LAK predicts that a freestanding sheet of Sn3ZnO4 (space group Pmm2) (1 layer) (remark: doubtful) has a CBM depth below vacuum of 2.43 eV. PBEsol gives GaAl2As3 (space group Imm2) a calculated direct band gap of 1.346 eV. LDA (VWN) gives the Ti2Ag(001) surface (space group I4/mmm) (11.8 Å film) a N(E) within ~0.2 eV of E_F of 1.586 states/eV per atom. PBEsol+D3 predicts that the neutral selenium vacancy in SrSe (space group Fm-3m) (32-atom cell) has a calculated largest spacing between adjacent energy levels near the Fermi level of 1.944 eV and a calculated electronic gap between occupied and empty levels of 0.131 eV. Experiment gives undoped SrSe (NaCl type, Fm-3m) an optical gap of 3.73 eV (300 K, absorption edge). PBEsol gives tungsten replacing titanium (site 4 of 4) in Ti4Nb2C3N3 (space group Pm) (25% W) a N(E) within ~0.4 eV of E_F of 0.369 states/eV per atom. PBEsol gives neutral antisite indium on the yttrium sublattice (site 1 of 2) in Y2ScInN4 (space group R3m) (32-atom cell) an average outward breathing displacement of the defect's nearest neighbours of 0.020 Å and a maximum host-atom displacement of 0.030 Å. r²SCAN gives Pd3Ni3Ge2Si (space group Pm) (remark: doubtful: it includes the strain energy of another functional's geometry) a formation energy per atom of -0.44 eV/atom. PBE+D3(BJ) predicts that a sheet of hexagonal GaTe (space group P63/mmc) (4 layers) has an ionization energy of 4.61 eV. Experiment gives GaTe (C2/m) an ionisation energy of 4.95 eV. PBE gives the V2N(110) surface (space group I41/amd) (5.6 Å film) a vacuum work function of 3.59 eV. PBEsol gives the marcasite-type RuAs2(010) surface (space group Pnnm) (15.4 Å film) an ionization energy of 5.02 eV. HSE06 gives Cs2Ni3Se4 (space group Fmmm) a calculated band gap of 2.02 eV. PBE predicts that neutral antisite phosphorus on the gallium sublattice in GaBP2 (space group P3m1) (36-atom cell) has a calculated electronic gap between occupied and empty levels of 0.179 eV. PBEsol predicts that KCuBi2O6 (space group R32) (remark: doubtful: it includes the strain energy of another functional's geometry) has a formation energy per atom of -0.90 eV/atom. PBEsol predicts that a neutral P vacancy (site 1 of 3) in Ga6P5As (space group Pmm2) (24-atom cell) (remark: doubtful) has a total spin magnetic moment of the cell of 0.433 μB and a maximum atom-resolved spin moment of 0.044 μB. LDA predicts that carbon replacing nitrogen (next to 3 Sb) in SbBN2 (space group P-3m1) (1 in 16) (remark: doubtful) has a total spin magnetic moment of the cell of 0.367 μB and a maximum atom-resolved spin moment of 0.284 μB. PBE+D4 gives the Li2HOI(001) surface (space group Pnma) (13.0 Å film) an ionization energy of 5.80 eV.